First-principles data

The copper interstitial in rocksalt MgO (q = +2, 1 unpaired spin) was studied in r²SCAN, where its on-site force constant of Cu (softest direction) equals 12.1 eV/Å², its on-site force constant of Cu (intermediate direction) equals 15.9 eV/Å² and its on-site force constant of Cu (stiffest direction) equals 35.7 eV/Å².
Within r²SCAN, the copper interstitial in zincblende AlSb (defect charge of +1) is found to have an on-site force constant of Cu (softest direction) of 0.9 eV/Å², an on-site force constant of Cu (intermediate direction) of 4.8 eV/Å² and an on-site force constant of Cu (stiffest direction) of 4.8 eV/Å².